Within MACE-MPA-0 (machine-learned potential), MgZr₂Rh in P4mm, No. 99 (remark: without LO-TO splitting) is found to have a top zone-centre optical mode of 235 cm^-1.
RbKTl2Cl4 in P2/m was studied in mBEEF, where its enthalpy of formation equals -1.72 eV/atom.
Ba₁₀SrLa in I4/mmm, No. 139 was studied in r²SCAN, where its lowest Γ-point phonon frequency excluding acoustic modes (imaginary reported as negative) equals 34.53 cm^-1.
Mg₃Pt₆CoNi₂ in C2/m, No. 12 was studied in LDA (remark: doubtful), where its net magnetization equals 0.27 μB/atom.
Within GGA-PBEsol, NaCaLuH₆ in P6̄, No. 174 ((0001)-plane biaxial strain: -1%) is found to have a strain energy Es of 0.764 meV/atom and an average of the two in-plane principal stresses (tension taken as positive) of -1.181 GPa.
Within GGA-PBEsol, K₂I₃Br in C2/m, No. 12 is found to have an enthalpy of formation of -1.15 eV/atom.
LuCN₂F in Cmcm, No. 63 was studied in HSE, where its calculated band-gap energy equals 4.25 eV.
CaF2-type PtAl₂ (under uniaxial strain of -3.6% in the [001] direction, other dimensions fixed) was studied in OFR2, where its electronic density of states near the Fermi level (within about 0.2 eV) equals 0.386 states/eV per atom, its mean Fermi speed equals 9.898 10⁵ m/s, its strain energy Es equals 14.11 meV/atom and its uniaxial stress (tension positive) equals -7.500 GPa.
Within HSE, MgZn₂SeTe₂ in P3m1, No. 156 (under uniaxial strain of +1.2% in the [0001] direction) is found to have a calculated band-gap energy of 1.50 eV.
Within vdW-DF2, Ti₄N₄At₃Br in Fmm2, No. 42 is found to have an enthalpy of formation of -1.30 eV/atom.
B₃N₂As in P3m1, No. 156 (pressure: 6 GPa) was studied in LAK, where its electronic density of states near the Fermi level (within about 0.2 eV) equals 0.060 states/eV per atom.
Cu3Au-type MnPt₃ was studied in LDA, where its electronic density of states near the Fermi level (within about 0.2 eV) equals 0.866 states/eV per atom, its mean Fermi speed equals 3.732 10⁵ m/s, its spin polarisation of the electronic states near the Fermi level equals 36.70 % and its maximum atom-resolved spin moment equals 3.636 μB. When it is measured, the ordered moment is 3.6 μB (for Mn).